formula	space group	system	theory	remark	result
ScIn3O6	P-3m1, no. 164	-	MACE-MPA-0 (machine-learned potential)	-	volume 14 Å³ per atom
ordered Cd0.5Zn0.5Te	P3m1, no. 156	uniaxially strained by -3% along [11-20], zero transverse strain	PBE	-	direction-averaged hole mass mh (harmonic mean) 0.184 m_e; strain energy 6.248 meV per atom; uniaxial normal stress (compression negative) -1.918 GPa
Zr2Ti2Si3Ge	Pm, no. 6	-	PW91	doubtful: it includes the strain energy of another functional's geometry	E_f -0.8 eV atom⁻¹
ordered W0.75Mo0.25	P2/m, no. 10	ε_biax = -0.8% in the (100) plane	PBE	-	lattice constant a 2.778 Å; lattice parameter b 4.447 Å; unit-cell parameter c 5.222 Å; density ρ 16.92 g/cm^3; ⟨dNN⟩ 2.727 Å; d_min(W–first shell) 2.727 Å
NbZrTiN3	P3m1, no. 156	-	PBEsol	-	volume 10 Å³ per atom
WFe	Cmmm, no. 65	+1% [001] uniaxial strain	EAM (force field)	-	volume 14 Å³ per atom
ScLaTiAlO6	R3, no. 146	-	LDA	-	DOS within ~0.2 eV of EF 0.503 states/eV per atom; spin polarization near the Fermi level 96.52 %; maximum site-projected spin moment 0.713 Bohr magnetons
Ti5V3Si8	Cmmm, no. 65	-	rSCAN	-	DOS within ~0.4 eV of EF 0.621 states/eV per atom
SrBa2F6	P-3m1, no. 164	-	r2SCAN	-	K0 64 GPa
anatase HfO2	I41/amd	-3% biaxial strain in the (001) plane	PBE	-	average in-plane normal stress (+ tensile, − compressive) -8.464 GPa
LaMnO3	Pm-3m, no. 221	-	PBE	-	magnetization M 0.7 μB per atom
BaNi2GeSn	I4mm, no. 107	+3% [110] uniaxial strain	AM05	-	calculated band gap Eg 0.0 eV
Tl4C3	R-3m, no. 166	-	PET-OMat-S (machine-learned potential)	-	GH 28.13 GPa; aggregate Young's modulus Y (VRH) 73.40 GPa; elastic modulus C11 123.4 GPa; elastic modulus C12 55.75 GPa; elastic modulus C13 32.86 GPa; elastic modulus C33 88.88 GPa
Fe3CoNi2	P4/mmm, no. 123	ε_biax = +1% in the (001) plane	SevenNet-0 (machine-learned potential)	-	strain energy 1.072 meV per atom; average in-plane normal stress (+ tensile, − compressive) 1.458 GPa
Ga2S2Se	P-3m1	at 0.5 GPa	PBE+D3(BJ)	-	DOS within ~0.2 eV of EF 0.423 states/eV per atom
CuGaBTe4	I-4, no. 82	-	PBE	-	DOS within ~0.2 eV of EF 0.392 states/eV per atom